Computed values

Calculations on ZnAl (Cmmm) with DFT (LDA) yield a theoretical energy gap of 0.0 eV. With HSE06@PBE, we obtain for HgSr₂B₂O₆ (R3̄m) (under biaxial strain of -3% in the (0001) plane) a theoretical energy gap of 3.1 eV.